formula	case	theory	remark	harmonic vibrational wavenumber ν̃ [cm⁻¹]
α-cristobalite SiO₂(101) slab bearing 4.9 single silanols (≡Si-OH) per square nanometer of surface	band of the bend of OH bonded to Si (mixed with the Si-O stretch of OH bonded to Si; the 4th highest in wavenumber of 4 such; one mode per cell) at the reacting site after the step O-Ru(C5H5)* + HCOOH → O-Ru(O2CH)* + CpH (earlier: RuCp2 binds at O-H and loses Cp as CpH), in-plane cell area of 1.6 nm²	PBEsol	such values missed their lab check in r2SCAN+rVV10; the product may have lower forms	857